Computed values

InTa<sub>x</sub>Nb<sub>1−x</sub>O<sub>4</sub> (x = 0.35) (#13), statistically disordered mixed crystal
functional: HSE06 hybrid DFT
E<sub>c</sub>(k ≈ (0.23, 0, −0.4)) − E<sub>VBM</sub>: 5.00 eV
energy gap to the conduction band edge at the zone-boundary point k = (0, 0.5, 0): 5.00 eV
E<sub>c</sub>(k ≈ (0.04, 0.5, −0.13)) − E<sub>VBM</sub>: 5.02 eV
E<sub>c</sub>(k ≈ (0.27, 0.5, −0.36)) − E<sub>VBM</sub>: 5.18 eV

Ca<sub>5</sub>ZnO<sub>6</sub> (#12), vacancy on the oxygen sublattice (V<sub>O</sub>), 8j, frac. coords. 0.24 0.34 0.75
functional: r2SCAN with HSE06 band edges
remark: further charges may be stable
FWHM at room temperature of the luminescence from hole capture by a centre of charge +1: 0.61 eV

Nd10S19 (P42/n), S vacancy, site 8g at 0.08 0.61 0.75, in the growth that favours it most
functional: r2SCAN with HSE06 band edges
remark: further charges may be stable
midgap formation energy: 0.74 eV

Y<sub>3</sub>ScO<sub>6</sub> (#148), magnesium atom occupying an yttrium lattice site (Mg<sub>Y</sub>)
functional: r2SCAN with HSE06 band edges
remark: further charges may be stable
spectral width of the emission at room temperature (e⁻ capture, initial q = 0): 0.64 eV

Al2GeO4F2 (Pnma), O vacancy, site 4c at 0.03 0.25 0.28
functional: HSE06 hybrid DFT
remark: further charges may be stable
charge-state transition level (2+/0) referenced to the VBM: 2.52 eV
charge-state transition level (2+/0) under the CBM: 3.94 eV

cubic Pr<sub>2</sub>O<sub>3</sub>, neutral vacancy on the praseodymium sublattice (V<sub>Pr</sub>), lattice site 24d, (x, y, z) = (0.28, 0, 0.25), μ_Pr at the Pr-rich limit
functional: r2SCAN meta-GGA
energy of formation with atoms fixed at their unrelaxed positions: 14.86 eV
change in net magnetisation with 4f moments omitted: 1 Bohr magnetons

MgCdTe<sub>2</sub> (#160), neutral vacancy on the tellurium sublattice (V<sub>Te</sub>), 3a position, fractional coordinates 0, 0, 0.88, tellurium-rich environment
functional: r2SCAN+rVV10
E<sub>f</sub>: 3.0 eV

Ge(SO3)2 (P21/c), Cl on O's site, site 4e at 0.3 0.72 0.59
functional: r2SCAN with HSE06 band edges
charge-state transition level (1+/0) referenced to the VBM: 2.63 eV
charge-state transition level (1+/0) under the CBM: 2.44 eV
charge-state transition level (0/1-) referenced to the VBM: 4.07 eV
charge-state transition level (0/1-) under the CBM: 0.99 eV

NdOs2Si2 (I4/mmm), (101) surface, ending in Si over Os
functional: r2SCAN meta-GGA
surface formation energy: 2.4 J/m^2

ordered zincblende InGaAs<sub>2</sub> (#115), hydrogen hopping between interstitial positions, +1 charge state
functional: r2SCAN meta-GGA
migration barrier along [0 1 0]: 0.65 eV
upper bound to the energy barrier for 2D migration in the (0 0 1) plane: 0.69 eV
E<sub>m</sub> (3D, upper bound): 0.91 eV

bismuth aluminum sulfide (BiAl2S4) (P4/nnc, No. 126), Cl substituting for S (Cl_S)
functional: DD-RSH-CAM
remark: further charges may be stable
charge-state transition level (1+/1-) referenced to the VBM: 2.77 eV
charge-state transition level (1+/1-) under the CBM: 1.05 eV

Tl<sub>2</sub>MnF<sub>5</sub>·H<sub>2</sub>O (0 1 0) (#63), O termination above 2 H, 2 F, 2 Tl and Mn<sub>2</sub>F<sub>6</sub>, from the bulk band edges
functional: r2SCAN+U+rVV10
electron affinity (EA): 5.0 eV